DFT results

1. reaction Ru(tmm)(CO)3* + O* → Ru(tmm)(CO)2* + CO2* on Ru(0001) precovered with 5.0 O per nm², 1.59 nm² cell, tmm: trimethylenemethane: optB88-vdW//rev-vdW-DF2 (remark: the same calculation in rev-vdW-DF2 missed its lab check on clean surfaces' barriers; the clean surface's cell may differ in width; the clean surface's value is doubtful) coverage-induced shift of the transition-state energy from its clean-surface value, both relative to the gas phase 1.22 eV
2. reaction MoH2Cp2* → MoH2(Cp)* + (Cp)* on Mo(110) precovered with 4.6 NH per nm², 1.75 nm² of surface per periodic cell: r2SCAN+rVV10//rev-vdW-DF2 (remark: the same calculation in rev-vdW-DF2 missed its lab check on clean surfaces' barriers; the clean surface was searched harder than the layer; the clean surface's value is doubtful) coverage-induced shift of the transition-state energy from its clean-surface value, both relative to the gas phase 0.82 eV
3. reaction Ir(EtCp)(chd)* → Ir(chd)* + (EtCp)* on Ir(111) precovered with 1.2 (EtCp) per nm², 1.61 nm² cell, chd: 1,3-cyclohexadiene: RPBE//rev-vdW-DF2 (remark: DFT didn't follow the whole path; the saddle is mainly another motion than the bond's breaking; the clean surface's value is doubtful) coverage-induced shift of the transition-state energy from its clean-surface value, both relative to the gas phase 0.90 eV
4. RhCl(CO)2* → RhCl(CO)* + CO* on Rh(111) precovered with 6.0 Cl atoms/nm², 1.01 nm² of surface per periodic cell: optB88-vdW//rev-vdW-DF2 (remark: the same calculation in rev-vdW-DF2 missed its lab check on clean surfaces' barriers) coverage-induced shift of the transition-state energy from its clean-surface value, both relative to the gas phase 1.35 eV
5. the reaction Si3H8* → SiH3SiHSiH3* + H* on Si-terminated tetragonal MoSi2(112) precovered with 12.1 O per nm², 1.24 nm² cell: rev-vdW-DF2 (remark: this method missed its lab check on clean surfaces' barriers; the layer has a lower arrangement that the search missed; the surface itself rearranges; may include a further rebuilding of the surface; it binds differently on the clean surface) coverage-induced shift of the transition-state energy from its clean-surface value, both relative to the gas phase 0.63 eV